{"formula": "iridium monoboride", "sg": "P6_3/mmc, #194", "xc": "DFT-PBEsol", "phonon-limited in-plane resistivity ρ_ab at 300 K [μΩ cm]": 7.920, "phonon resistivity ρ_ph parallel to c at T = 300 K [μΩ cm]": 6.544, "dimensionless electron–phonon coupling λ_el-ph": 0.159, "electron mean free path at 300 K [nm]": 33.83}
{"formula": "MgHgZn2Te4", "sg": "P3m1", "xc": "PET-OMat-S (machine-learned potential)", "lowest Γ-point phonon frequency excluding acoustic modes (imaginary reported as negative) [1/cm]": 22.62, "Tr(κ_L)/3 at 300 K [W m⁻¹ K⁻¹]": 2.102, "phonon thermal conductivity κ_ph in the plane normal to c at 300 K [W m⁻¹ K⁻¹]": 2.465, "c-axis lattice thermal conductivity at 300 K [W m⁻¹ K⁻¹]": 1.375, "direction-averaged lattice contribution to the thermal conductivity at 300 K with every element isotopically pure [W m⁻¹ K⁻¹]": 2.137}